Relaxed structures from a DFT study of these cases:
- N on O's site with added H near the interface of amorphous Al2O3 on amorphous InGaZnO4
- N on O's site near the interface of amorphous Al2O3 on amorphous InGaZnO4

They can include metastable forms and reference structures, such as a clean host or a free molecule. Learned potentials proposed many of the starting structures, and made any amorphous part.

A periodic cell (Al52Ga20HIn20NO157Zn20, charge +5, net moment 1 μB), relaxed in r2SCAN:
271
Lattice="11 0 0 0 11 0 0 0 25.6374" pbc="T T T"
Ga 8.29 3.653 0.225
O 0.285 9.857 0.243
O 7.511 9.445 0.32
In 2.528 3.842 0.482
Zn 6.881 0.243 0.716
Zn 3.528 0.509 0.666
O 5.688 7.124 0.743
Ga 5.738 5.204 1.008
O 8.942 5.251 0.979
In 10.918 6.086 1.007
In 9.4 9.065 1.009
In 3.55 7.447 1.111
O 5.837 3.157 1.183
O 1.394 7.647 1.17
O 3.853 5.223 1.509
O 9.003 2.559 1.562
Zn 10.911 2.799 1.554
O 0.392 0.896 1.708
O 3.102 2.157 1.692
O 3.394 9.814 1.663
Zn 1.501 9.59 1.802
O 0.757 4.423 2.151
O 9.729 7.468 2.412
O 5.97 0.351 2.561
Ga 5.838 2.205 2.694
O 8.834 10.401 2.667
O 6.378 5.377 2.84
Zn 8.461 5.807 2.762
Ga 10.424 0.197 3.091
O 4.186 7.591 3.136
Zn 8.918 2.785 3.44
Zn 4.345 4.766 3.373
Ga 2.868 1.987 3.472
O 0.505 9.639 3.522
In 4.315 9.861 3.531
Ga 10.736 7.911 3.888
O 7.139 2.417 4.006
O 4.586 2.837 3.997
Ga 0.528 4.734 3.979
O 1.019 6.551 3.966
In 6.097 7.176 3.957
O 9.581 4.547 4.053
O 2.971 0.374 4.307
O 1.636 3.073 4.321
In 7.433 10.905 4.268
O 10.07 1.438 4.363
Zn 2.808 7.056 4.499
O 6.048 9.237 4.563
O 8.078 6.834 4.665
Zn 1.7 10.03 5.038
O 3.582 5.336 5.077
O 3.17 8.787 5.271
Zn 0.123 2.406 5.628
Ga 5.966 2.565 5.555
In 8.428 5.051 5.741
O 10.476 8.049 5.678
O 6.315 0.81 5.868
O 8.629 10.209 5.892
O 0.527 4.644 5.985
O 5.686 6.763 5.987
In 2.533 3.897 6.114
In 8.504 8.171 6.434
O 7.152 3.688 6.579
Zn 0.154 6.44 6.558
In 4.858 8.563 6.572
O 4.467 3.165 6.773
Zn 4.952 5.259 6.81
O 0.965 10.492 6.779
O 1.624 2.271 7.049
Zn 2.651 0.605 7.144
O 9.854 2.243 7.154
In 9.936 0.067 7.281
O 9.184 6.205 7.312
O 4.297 10.483 7.3
O 1.568 7.329 7.497
O 6.86 8.771 7.662
In 6.512 10.876 7.709
Ga 0.97 8.978 7.92
In 8.057 2.579 8.324
O 10.171 9.018 8.431
Ga 4.404 2.507 8.528
O 3.978 5.313 8.488
O 8.363 0.366 8.625
O 6.109 1.83 8.627
N 6.391 5.596 8.598
In 0.291 2.847 8.682
O 4.402 8.2 8.75
Zn 2.878 6.946 8.778
O 3.272 1.091 9.051
Ga 3.914 10.05 9.136
Zn 9.453 5.7 9.16
O 6.824 4.745 9.259
O 2.084 9.618 9.258
O 10.955 0.883 9.401
O 9.431 3.798 9.428
In 6.274 8.2 9.738
O 5.66 10.337 9.836
O 1.579 3.889 9.881
Zn 1.639 0.241 10.121
O 8.13 7.291 10.102
Ga 9.807 8.18 10.055
O 4.401 3.288 10.205
O 10.76 6.626 10.254
Ga 4.123 5.161 10.416
Zn 6.061 1.253 10.547
In 9.336 0.371 10.63
O 7.9 1.875 10.717
O 2.823 6.611 10.704
Ga 2.724 2.893 11.006
O 5.418 6.315 11.103
O 9.757 9.486 11.348
In 1.123 5.516 11.478
O 1.989 1.368 11.597
In 9.089 3.272 11.592
Ga 4.115 7.613 11.85
O 3.343 9.46 11.752
Zn 7.505 6.529 11.862
O 3.046 4.385 12.074
O 5.836 8.554 12.098
O 5.162 1.242 12.217
O 10.835 3.989 12.211
O 7.856 4.739 12.373
Zn 4.954 10.356 12.443
O 10.015 1.212 12.583
H 5.792 4.242 12.69
Ga 0.846 1.252 13.025
Ga 9.789 8.91 13.135
O 8.25 7.82 13.206
O 0.54 8.244 13.285
Ga 2.264 9.163 13.262
O 3.274 7.414 13.447
Ga 5.923 2.022 13.645
O 5.569 3.915 13.579
O 0.992 5.608 13.649
Ga 6.657 8.551 13.833
O 7.713 2.409 13.868
Zn 3.622 4.5 13.866
O 1.419 10.759 13.877
Al 0.114 4.128 14.022
O 1.073 2.643 14.149
Al 7.846 4.225 14.066
O 6.265 10.336 14.092
Al 0.687 7.031 14.593
O 9.485 9.993 14.567
In 9.184 1.083 14.746
O 9.484 4.088 14.75
O 7.35 5.646 14.997
O 3.122 9.331 15.007
O 5.691 7.699 15.243
O 5.292 1.577 15.336
O 4.054 5.787 15.336
Al 3.627 7.61 15.294
O 10.175 7.288 15.455
O 3.079 3.537 15.636
Al 1.947 10.492 15.638
Al 6.13 0.028 15.717
Al 5.75 5.843 15.849
O 1.943 6.921 15.774
Al 1.323 2.562 15.978
O 0.67 4.327 16.006
Al 8.627 6.54 15.966
Al 2.351 5.181 16.119
Al 9.822 9.024 16.072
O 7.79 0.375 16.217
O 2.245 1.097 16.215
O 10.478 1.985 16.186
O 8.167 8.281 16.305
O 0.466 9.705 16.329
Al 4.549 2.841 16.405
Al 9.783 3.647 16.617
O 5.734 4.164 16.624
O 5.5 9.819 16.805
Al 6.511 8.297 16.955
O 8.899 5.215 17.123
O 8.056 2.881 17.154
O 3.933 7.725 17.277
O 6.601 6.446 17.366
Al 7.249 4.4 17.562
O 2.703 10.233 17.601
Al 7.883 1.239 17.768
O 4.24 2.039 17.903
O 2.504 5.252 17.856
Al 4.154 9.366 17.851
O 1.479 2.624 17.985
Al 0.961 9.625 18.05
Al 2.595 1.111 18.106
Al 2.722 6.931 18.345
O 10.282 3.536 18.439
O 10.148 9.131 18.476
O 6.454 0.623 18.611
O 1.358 8.003 18.563
O 9.331 0.868 18.706
Al 10.879 1.849 18.743
Al 1.141 4.343 18.655
O 6.756 8.56 18.712
O 0.865 0.25 18.808
O 0.093 5.774 18.853
Al 9.426 5.08 19.203
Al 7.191 6.833 19.151
O 7.444 4.775 19.282
O 8.928 6.867 19.32
Al 10.677 7.47 19.263
Al 5.086 1.58 19.45
O 4.533 9.386 19.62
Al 9.458 10.334 19.613
O 3.324 0.927 19.839
Al 6.364 10.023 19.785
O 3.449 6.766 19.941
O 1.893 4.249 20.325
O 5.952 2.852 20.442
O 5.944 6.428 20.356
O 0.456 1.935 20.463
O 7.979 10.245 20.491
Al 0.978 0.198 20.715
Al 4.829 7.798 20.741
Al 6.137 4.659 20.781
O 2.09 9.777 20.843
O 5.549 0.401 20.857
O 9.76 4.706 20.913
Al 3.762 10.531 20.927
O 0.098 7.49 20.987
O 10.445 10.363 21.038
Al 2.947 5.499 21.062
O 6.181 8.832 21.447
Al 1.328 3.015 21.479
O 4.37 4.612 21.668
Al 6.563 1.694 21.794
Al 0.038 5.789 21.799
Al 1.671 8.17 21.756
O 3.608 8.201 22.031
Al 7.595 9.636 22.111
O 8.24 2.328 22.21
O 1.802 6.28 22.15
O 7.185 4.854 22.286
Al 8.868 4.166 22.362
O 0.989 0.464 22.529
O 2.695 2.453 22.515
O 0.425 3.975 22.606
Al 10.606 10.211 22.835
O 3.881 10.927 22.753
Al 4.133 3.389 22.934
O 7.005 0.112 23.023
O 9.051 9.055 22.961
O 5.583 2.387 23.136
O 9.764 5.91 23.079
Al 2.469 0.832 23.297
O 0.785 8.855 23.262
Al 6.585 5.738 23.701
O 5.028 6.421 23.726
Al 9.256 7.439 23.73
Al 4.136 7.885 23.655
Al 5.357 10.8 23.745
Al 8.641 1.617 23.808
O 9.979 0.471 24.176
O 9.316 3.474 24.173
O 7.577 7.138 24.24
Al 0.097 3.874 24.289
O 5.351 9.1 24.282
O 4.051 3.467 24.72
O 2.831 8.013 24.813
O 2.148 0.483 24.961
Al 5.698 2.596 25.016
Al 1.048 8.367 24.985
O 6.671 4.543 25.068
O 7.478 1.908 25.15
O 1.041 5.076 25.17
O 10.28 7.637 25.183
Al 6.524 8.173 25.236
O 5.193 0.764 25.265
O 0.604 2.524 25.321
Al 0.429 0.682 25.46

A periodic cell (Al52Ga20HIn20NO157Zn20, charge +5, net moment 1 μB), relaxed in r2SCAN:
271
Lattice="11 0 0 0 11 0 0 0 25.6374" pbc="T T T"
Ga 8.272 3.643 0.214
O 0.273 9.862 0.234
O 7.505 9.482 0.324
In 2.496 3.839 0.469
Zn 6.908 0.299 0.74
Zn 3.515 0.532 0.651
O 5.654 7.165 0.698
O 8.961 5.219 0.96
Ga 5.729 5.251 0.97
In 10.918 6.082 0.996
In 9.39 9.041 0.996
In 3.543 7.462 1.101
O 5.819 3.193 1.19
O 1.388 7.658 1.156
O 3.841 5.243 1.456
O 8.938 2.543 1.602
Zn 10.854 2.803 1.55
O 0.356 0.902 1.703
O 3.052 2.154 1.681
O 3.401 9.868 1.707
Zn 1.504 9.603 1.777
O 0.759 4.408 2.126
O 9.7 7.432 2.409
O 6.182 0.495 2.629
Zn 8.437 5.77 2.741
O 8.877 10.306 2.696
Ga 5.942 2.33 2.756
O 6.394 5.454 2.772
Ga 10.427 0.184 3.092
O 4.175 7.612 3.137
Zn 4.287 4.711 3.286
Ga 2.866 1.942 3.461
Zn 8.901 2.76 3.487
O 0.512 9.62 3.504
In 4.261 9.805 3.605
O 1.008 6.545 3.927
Ga 10.723 7.892 3.868
O 4.548 2.798 3.99
Ga 0.549 4.722 3.957
In 6.056 7.115 4.026
O 7.095 2.957 4.086
O 9.605 4.552 4.05
O 1.595 3.009 4.291
In 7.473 10.76 4.263
O 2.961 0.357 4.382
O 10.014 1.393 4.388
Zn 2.798 7.034 4.492
O 6.019 9.205 4.595
O 8.043 6.828 4.75
O 3.513 5.296 4.92
Zn 1.667 9.961 5.035
O 3.156 8.742 5.329
Zn 0.119 2.409 5.615
Ga 5.976 2.642 5.581
In 8.445 5.009 5.737
O 10.534 8.037 5.675
O 6.465 0.903 5.787
O 8.643 10.165 5.93
In 2.583 3.873 6.034
O 0.573 4.626 5.96
O 5.575 6.671 6.038
Zn 0.226 6.418 6.527
In 8.574 8.132 6.494
In 4.863 8.489 6.644
O 7.054 3.839 6.734
O 4.46 3.158 6.799
O 0.993 10.462 6.78
Zn 2.688 0.579 7.043
O 1.651 2.263 7.02
Zn 5.279 5.117 7.042
O 9.833 2.265 7.138
In 9.971 0.078 7.279
O 9.258 6.165 7.311
O 4.379 10.456 7.269
O 1.63 7.256 7.552
In 6.557 10.898 7.618
O 6.889 8.774 7.665
Ga 1.027 8.929 7.895
In 8.071 2.598 8.402
O 10.225 8.978 8.411
Ga 4.379 2.433 8.535
O 8.377 0.336 8.608
O 6.112 1.823 8.591
In 0.326 2.842 8.659
O 4.197 5.324 8.652
Zn 2.99 6.908 8.81
N 6.454 5.71 8.927
O 4.485 8.205 8.857
O 3.253 1 8.985
Zn 9.597 5.652 9.128
Ga 3.95 10.069 9.126
O 2.13 9.549 9.25
O 10.963 0.86 9.331
O 9.507 3.776 9.456
O 6.897 4.807 9.512
In 6.399 8.378 9.779
O 1.632 3.878 9.872
O 5.679 10.408 9.857
Zn 1.615 0.168 10.074
O 8.204 7.39 10.128
Ga 9.914 8.198 10.063
O 4.34 3.141 10.239
O 10.782 6.603 10.316
Ga 4.066 4.997 10.526
In 9.345 0.37 10.587
Zn 6.05 1.303 10.566
O 7.91 1.9 10.641
O 2.899 6.556 10.744
Ga 2.658 2.814 11.058
O 9.875 9.522 11.339
In 1.122 5.462 11.531
O 1.929 1.274 11.571
O 5.337 5.862 11.573
In 9.092 3.185 11.704
O 3.352 9.44 11.794
Zn 8.025 6.584 11.901
Ga 4.074 7.574 11.903
O 5.818 8.386 11.981
O 5.137 1.26 12.227
O 10.905 3.85 12.202
O 2.985 4.284 12.151
H 5.65 5.246 12.276
O 8.028 4.812 12.373
O 9.994 1.153 12.546
Zn 4.913 10.373 12.468
Ga 0.811 1.228 13.026
O 8.315 7.965 13.201
Ga 9.852 9.062 13.173
O 0.535 8.279 13.332
Ga 2.257 9.16 13.297
O 3.219 7.394 13.477
Ga 5.885 2.152 13.608
O 0.791 5.644 13.626
O 7.737 2.373 13.706
O 5.742 3.998 13.714
Ga 6.63 8.479 13.779
Zn 3.821 4.438 13.874
O 1.425 10.761 13.889
Al 0.055 4.098 14.043
Al 7.682 4.235 14.023
O 6.21 10.252 14.019
O 1.008 2.595 14.176
Al 0.633 7.044 14.627
O 9.514 10.068 14.638
O 9.398 3.987 14.747
In 9.15 1.149 14.769
O 7.381 5.715 14.98
O 3.129 9.329 15.024
O 5.67 7.688 15.208
O 5.277 1.562 15.289
Al 3.609 7.597 15.31
O 4.051 5.782 15.353
O 10.159 7.314 15.534
Al 6.092 0.005 15.631
O 3.08 3.52 15.623
Al 1.953 10.495 15.644
Al 5.762 5.825 15.819
O 1.927 6.895 15.762
Al 1.311 2.554 15.986
O 0.653 4.32 15.969
Al 8.6 6.572 16.016
Al 2.358 5.16 16.096
Al 9.818 9.053 16.147
O 7.726 0.394 16.177
O 2.245 1.098 16.221
O 10.468 1.968 16.253
O 8.142 8.325 16.306
O 0.494 9.696 16.33
Al 4.56 2.828 16.379
Al 9.743 3.636 16.61
O 5.73 4.166 16.641
O 5.481 9.823 16.77
Al 6.49 8.309 16.935
O 8.876 5.203 17.128
O 8.03 2.865 17.164
O 6.603 6.464 17.342
O 3.917 7.73 17.275
Al 7.233 4.385 17.573
O 2.708 10.243 17.615
Al 7.84 1.217 17.75
O 2.482 5.248 17.84
Al 4.157 9.372 17.846
O 4.242 2.038 17.888
O 1.473 2.631 17.976
Al 0.976 9.631 18.044
Al 2.595 1.123 18.1
Al 2.705 6.926 18.333
O 10.266 3.541 18.432
O 10.122 9.135 18.415
O 6.431 0.605 18.62
Al 1.122 4.344 18.645
O 1.344 8.006 18.562
O 9.3 0.853 18.678
Al 10.852 1.843 18.695
O 6.72 8.568 18.7
O 0.846 0.251 18.793
O 0.077 5.778 18.84
Al 7.168 6.842 19.134
Al 9.409 5.086 19.185
Al 10.662 7.471 19.24
O 7.423 4.787 19.282
O 8.91 6.88 19.289
Al 5.071 1.583 19.443
O 4.518 9.396 19.621
Al 9.439 10.328 19.588
O 3.314 0.942 19.837
Al 6.347 10.028 19.784
O 3.429 6.769 19.934
O 1.87 4.255 20.318
O 5.925 6.44 20.345
O 0.428 1.94 20.435
O 5.932 2.862 20.432
O 7.968 10.235 20.481
Al 0.954 0.209 20.694
Al 4.81 7.807 20.735
Al 6.118 4.672 20.772
O 2.071 9.791 20.832
O 5.537 0.41 20.866
O 9.736 4.725 20.9
Al 3.745 10.54 20.925
O 0.076 7.501 20.968
O 10.43 10.354 21.012
Al 2.926 5.501 21.055
O 6.164 8.841 21.448
Al 1.296 3.016 21.462
O 4.351 4.614 21.664
Al 1.652 8.179 21.737
Al 6.544 1.713 21.777
Al 0.016 5.798 21.782
O 3.585 8.221 22.019
O 1.778 6.289 22.137
Al 7.58 9.644 22.105
O 8.219 2.341 22.19
O 7.167 4.867 22.276
Al 8.85 4.173 22.351
O 0.961 0.474 22.512
O 2.665 2.461 22.506
O 0.392 3.974 22.591
Al 10.587 10.214 22.815
O 3.863 10.943 22.755
Al 4.11 3.387 22.925
O 7.018 0.135 23.026
O 9.037 9.061 22.951
O 5.56 2.378 23.135
O 9.749 5.919 23.07
O 0.767 8.861 23.248
Al 2.442 0.84 23.285
Al 4.13 7.92 23.642
Al 6.57 5.762 23.685
O 5.014 6.45 23.692
Al 9.244 7.446 23.721
Al 5.351 10.842 23.74
Al 8.599 1.6 23.781
O 9.954 0.473 24.162
O 9.288 3.478 24.159
O 7.565 7.16 24.24
Al 0.065 3.879 24.275
O 5.348 9.136 24.259
O 4.026 3.464 24.713
O 2.829 8.056 24.808
O 2.123 0.498 24.953
Al 5.674 2.615 25.024
O 6.651 4.562 25.05
Al 1.039 8.379 24.969
O 7.462 1.93 25.143
O 1.025 5.079 25.147
O 10.272 7.638 25.174
Al 6.516 8.218 25.222
O 5.192 0.779 25.282
O 0.557 2.531 25.322
Al 0.4 0.689 25.448

A periodic cell (Al52Ga20HIn20NO157Zn20, charge +5, net moment 1 μB), relaxed in r2SCAN:
271
Lattice="11 0 0 0 11 0 0 0 25.6374" pbc="T T T"
Ga 8.273 3.661 0.248
O 0.254 9.854 0.238
O 7.505 9.441 0.303
In 2.512 3.856 0.467
Zn 6.839 0.223 0.657
Zn 3.487 0.548 0.676
O 5.645 7.131 0.68
Ga 5.734 5.232 0.983
O 8.91 5.265 1
In 9.382 9.066 1.018
O 5.809 3.167 1.143
In 10.895 6.082 1.054
In 3.528 7.448 1.117
O 1.372 7.652 1.169
O 3.845 5.242 1.445
O 9.025 2.577 1.567
Zn 10.937 2.824 1.58
O 0.368 0.9 1.71
O 3.024 2.176 1.716
O 3.325 9.892 1.718
Zn 1.453 9.588 1.809
O 0.764 4.449 2.199
O 9.682 7.483 2.43
O 5.901 0.316 2.481
Ga 5.857 2.177 2.618
O 8.837 10.414 2.68
O 6.362 5.417 2.807
Zn 8.414 5.826 2.792
Ga 10.415 0.239 3.116
O 4.181 7.648 3.122
Zn 4.31 4.773 3.312
Ga 2.834 2.086 3.513
Zn 8.963 2.824 3.461
O 0.473 9.662 3.532
In 4.301 9.88 3.539
O 7.192 2.287 3.9
O 4.603 2.843 3.894
Ga 10.685 7.935 3.907
O 0.983 6.624 3.977
O 9.602 4.578 4.096
Ga 0.608 4.783 4.059
In 6.006 7.12 4.077
In 7.389 10.951 4.168
O 10.119 1.46 4.426
O 1.64 3.138 4.417
O 2.968 0.504 4.489
Zn 2.8 7.103 4.511
O 6.032 9.256 4.588
O 8.005 6.858 4.724
O 3.416 5.325 4.865
Zn 1.614 10.037 5.067
O 3.143 8.88 5.238
Ga 5.842 2.615 5.401
O 6.149 0.837 5.676
Zn 0.203 2.474 5.678
O 10.405 8.122 5.693
In 8.44 5.042 5.775
O 8.486 10.335 5.989
O 6.628 4.133 6.056
O 0.548 4.743 6.073
O 5.465 6.844 6.079
In 2.625 4.146 6.358
In 8.456 8.193 6.419
Zn 3.071 0.93 6.497
In 4.805 8.692 6.58
O 4.278 2.671 6.712
Zn 0.11 6.529 6.657
O 0.941 10.591 6.771
O 1.653 2.34 7.116
In 9.989 0.191 7.248
O 9.727 2.395 7.152
Zn 5.473 5.329 7.243
O 9.144 6.229 7.356
O 4.359 10.621 7.361
In 6.761 10.913 7.387
O 1.558 7.478 7.489
O 6.856 8.843 7.667
O 3.605 5.211 7.991
Ga 1.032 9.143 7.96
Ga 4.518 2.283 8.5
O 10.264 9.111 8.533
O 6.203 1.585 8.6
In 8.124 2.535 8.629
In 0.289 3.027 8.625
O 6.787 4.218 8.639
Zn 2.978 7.061 8.624
O 8.456 0.318 8.674
O 4.418 8.321 8.758
O 6.041 6.132 9.216
Ga 3.937 10.146 9.165
Zn 9.12 5.728 9.278
O 2.109 9.704 9.346
O 10.96 1.07 9.392
O 3.555 1.023 9.492
N 7.022 5.243 9.473
O 9.527 3.798 9.614
O 1.54 4.262 9.686
In 6.352 8.241 9.681
Ga 3.324 4.766 9.825
Zn 1.67 0.467 9.959
O 4.442 3.344 10.031
Ga 9.997 8.209 10.113
O 8.243 7.568 10.204
O 10.654 6.53 10.39
O 5.546 10.177 10.352
Zn 6.171 1.02 10.515
In 9.46 0.313 10.63
O 3.036 6.479 10.575
O 7.912 1.763 10.8
Ga 3.46 2.444 11.425
O 10.011 9.512 11.441
In 0.997 5.31 11.478
O 2.013 1.355 11.624
In 9.072 3.195 11.684
Ga 3.974 7.505 11.822
Zn 7.881 6.597 11.861
O 3.335 9.286 11.914
O 2.962 4.145 12.031
O 5.844 7.665 11.971
O 4.978 1.46 12.155
O 10.86 3.771 12.301
Zn 4.848 10.411 12.317
O 7.945 4.799 12.406
O 10.001 1.143 12.648
H 5.898 4.381 12.653
Ga 0.852 1.26 13.016
O 8.265 7.942 13.226
Ga 9.819 8.991 13.226
Ga 2.133 9.168 13.303
O 0.531 8.19 13.397
O 5.507 4.084 13.494
O 3.363 7.029 13.455
Ga 5.83 2.222 13.623
Zn 3.595 5.027 13.593
O 0.907 5.561 13.634
Ga 6.516 8.336 13.694
O 7.644 2.448 13.795
O 6.066 10.156 13.857
O 1.421 10.761 13.914
Al 0.15 4.031 14.095
Al 7.915 4.241 14.083
O 1.076 2.547 14.238
Al 0.633 6.937 14.674
O 9.535 10 14.7
In 9.197 1.093 14.774
O 9.498 3.924 14.782
O 7.395 5.636 15.002
O 3.069 9.171 14.95
O 5.208 1.519 15.208
O 5.662 7.607 15.209
Al 3.62 7.488 15.337
O 4.065 5.677 15.447
Al 6.036 10.933 15.509
O 10.152 7.213 15.57
Al 1.97 10.41 15.665
O 3.036 3.436 15.758
Al 5.778 5.741 15.846
O 1.948 6.793 15.779
Al 1.379 2.495 16.032
O 0.653 4.268 16.031
O 7.654 0.36 16.075
Al 8.578 6.519 16.096
O 2.27 1.005 16.25
Al 2.389 5.06 16.168
Al 9.842 8.971 16.198
O 10.5 1.894 16.281
O 8.154 8.274 16.342
O 0.527 9.592 16.34
Al 4.527 2.762 16.392
O 5.781 4.051 16.588
Al 9.807 3.568 16.65
O 5.461 9.769 16.691
Al 6.487 8.264 16.909
O 8.874 5.105 17.14
O 8.07 2.755 17.16
O 6.628 6.407 17.324
O 3.932 7.669 17.285
Al 7.259 4.248 17.579
O 2.729 10.147 17.603
Al 7.828 1.101 17.703
O 4.277 1.941 17.891
O 2.49 5.192 17.906
Al 4.194 9.31 17.857
O 1.485 2.558 18.005
Al 2.608 1.045 18.119
Al 1 9.553 18.057
Al 2.722 6.872 18.363
O 10.126 9.059 18.396
O 10.272 3.463 18.463
O 6.438 0.502 18.608
O 9.299 0.743 18.628
O 1.346 7.929 18.575
Al 10.852 1.757 18.683
Al 1.115 4.275 18.675
O 6.683 8.511 18.675
O 0.861 0.177 18.789
O 0.058 5.709 18.832
Al 7.153 6.783 19.121
Al 9.397 5.021 19.198
Al 10.661 7.397 19.241
O 7.417 4.708 19.273
O 8.895 6.821 19.268
Al 5.091 1.5 19.453
O 4.514 9.331 19.629
Al 9.437 10.247 19.585
O 3.319 0.868 19.838
Al 6.344 9.955 19.798
O 3.429 6.719 19.965
O 1.838 4.204 20.349
O 5.919 6.371 20.328
O 0.414 1.873 20.43
O 5.95 2.786 20.43
O 7.97 10.154 20.48
Al 0.948 0.148 20.695
Al 6.112 4.602 20.773
Al 4.81 7.739 20.76
O 2.055 9.728 20.822
O 5.54 0.339 20.862
O 9.727 4.685 20.912
Al 3.732 10.465 20.933
O 0.069 7.441 20.968
O 10.425 10.295 21.009
Al 2.913 5.443 21.07
O 6.173 8.765 21.441
Al 1.261 2.953 21.479
O 4.345 4.549 21.641
Al 6.558 1.643 21.8
Al 0.012 5.752 21.8
Al 1.641 8.133 21.751
O 3.58 8.2 22.026
Al 7.571 9.591 22.117
O 8.228 2.301 22.22
O 1.776 6.246 22.154
O 7.161 4.824 22.271
Al 8.844 4.144 22.367
O 0.956 0.427 22.505
O 2.65 2.416 22.503
O 0.375 3.93 22.609
O 3.84 10.9 22.744
Al 10.578 10.181 22.826
Al 4.098 3.338 22.913
O 6.969 0.073 23.007
O 9.036 9.034 22.966
O 5.559 2.351 23.12
O 9.745 5.887 23.083
Al 2.429 0.802 23.291
O 0.756 8.822 23.256
O 5 6.408 23.643
Al 6.56 5.731 23.674
Al 9.244 7.417 23.742
Al 4.114 7.876 23.652
Al 5.318 10.793 23.731
Al 8.648 1.633 23.83
O 9.967 0.466 24.171
O 9.287 3.467 24.186
O 7.551 7.132 24.215
Al 0.066 3.875 24.302
O 5.332 9.093 24.264
O 4.019 3.444 24.693
O 2.814 8.015 24.816
O 2.115 0.475 24.957
Al 5.677 2.595 24.995
O 6.658 4.546 25.046
Al 1.023 8.353 24.991
O 5.149 0.763 25.245
O 7.457 1.895 25.151
O 1.001 5.081 25.183
O 10.257 7.622 25.196
Al 6.514 8.179 25.215
O 0.582 2.526 25.325
Al 0.4 0.684 25.469
